First-principles data

mBEEF gives trigonal In2AlPAs2 in P3m1 a hole effective mass (harmonic mean over directions) of 0.175 m_e. DFT (PBEsol) predicts that tetragonal NaGa4 in I4/mmm has a ρ_0λ along c of 52.30 10⁻¹⁶ Ω m². PET-MAD-S 1.6 (machine-learned potential) gives trigonal AlSnO3 in P-31m a G_VRH of 47.29 GPa, an aggregate Young's modulus Y (VRH) of 124.5 GPa, a c11 of 243.1 GPa, a c12 of 73.85 GPa, a c13 of 63.15 GPa and a c33 of 154.9 GPa. PET-MAD-S 1.6 (machine-learned potential) gives orthorhombic NbTiSi2 in Pmn21 an E_form of -0.75 eV/atom. r2SCAN+rVV10 gives hexagonal SnZnSe2 in P63mc a lowest optical phonon frequency at Γ (imaginary shown as negative) of 23.81 cm⁻¹. DFT (r2SCAN) predicts that rhombohedral NaLuP2O6 in R3 has a theoretical density of 4.211 g cm⁻³, a mean nearest-neighbor separation of 1.698 Å, a lattice parameter along the a axis of 5.210 Å, a c lattice constant of 17.91 Å and an average distance from the P site to its 6 nearest neighbors of 2.336 Å. hybrid DFT (HSE06) gives tetragonal ZrGaZn2 in I4/mmm a lowest optical phonon frequency at Γ (imaginary shown as negative) of 52.91 cm⁻¹. DFT (PBEsol) predicts that hexagonal Ba2Ga3Si in P6/mmm has an E_form of -0.52 eV/atom. vdW-DF2 gives hexagonal BaPt3Ag2 in P6/mmm a V/N of 23.2 Å³/atom. PET-OMAD-S+D3(BJ) (machine-learned potential) gives hexagonal YHBr2 in P63/mmc a lowest optical phonon frequency at Γ (imaginary shown as negative) of 22.12 cm⁻¹. DFT (PBEsol) gives triclinic CaGe2O5 (ε_biax = -1% in the (100) plane) (remark: without LO-TO splitting) a top zone-centre optical mode of 858 cm⁻¹. hybrid DFT (HSE06) gives BaPt3 in R-3m (remark: without LO-TO splitting) a top zone-centre optical mode of 160 cm⁻¹. DFT (r2SCAN) gives BaPdTe2 in I-4m2 a c13 of 38.91 GPa, a c33 of 69.48 GPa, a c44 of 20.48 GPa, a direction-averaged ω_p of 2.837 eV, an intraband plasma energy for polarisation parallel to the basal plane of 2.963 eV and a Drude plasma energy ħω_p along the c axis of 2.566 eV. hybrid DFT (HSE06) predicts that cubic Te in Pm-3m (pressure: 4.5 GPa) has a calculated electronic band gap of 0.00 eV. As measured, Te (trigonal) at ambient pressure has a band gap of 0.33 eV (300 K, direct). BEEF-vdW predicts that tetragonal WRu2Si in P4/mmm has an electronic density of states near the Fermi level (within about 0.2 eV) of 0.589 states/eV per atom and an avg. Fermi velocity v_F of 5.119 10⁵ m/s. DFT (PBEsol) predicts that tetragonal ScNaF4 in P4/mmm (remark: doubtful) has a hole effective mass (harmonic mean over directions) of 2.202 m_e. AM05 predicts that monoclinic InScO2 in C2/m has an electronic density of states near the Fermi level (within about 0.4 eV) of 0.321 states/eV per atom. optB86b-vdW predicts that orthorhombic Ta2AlCo5 in C222 (+2.4% strain along the [100] axis, no transverse cell relaxation) has an electronic density of states near the Fermi level (within about 0.2 eV) of 0.971 states/eV per atom, a spin polarization near the Fermi level of -32.29 % and a maximum local spin moment of 0.971 μB. hybrid DFT (HSE06) gives hexagonal CuSnBi in P63mc (remark: doubtful: the cell's symmetry or starting geometry may have kept it from a lower structure) a lowest optical phonon frequency at Γ (imaginary shown as negative) of 30.92 cm⁻¹. DFT (r2SCAN) gives Li2Ba2SbAs in P-6m2 an electron effective mass of 0.40 m_e. rVV10 gives CaF2-type NiSi2 (ε_biax = +2.25% in the (110) plane) a lowest optical phonon frequency at Γ (imaginary shown as negative) of 261.7 cm⁻¹. DFT (PBEsol) predicts that tetragonal TaCu3 in P4/mmm has an E_form of 0.09 eV/atom. hybrid DFT (HSE06) gives tetragonal BaCu2Sb2 in P4/nmm a lowest optical phonon frequency at Γ (imaginary shown as negative) of 41.67 cm⁻¹. hybrid DFT (HSE06) gives monoclinic TaVIr10 in C2/m an electronic density of states near the Fermi level (within about 0.4 eV) of 0.482 states/eV per atom and a ΔH_mix relative to VIr5 (Cmmm) and TaIr5 (Cmmm) of 8.773 meV per atom.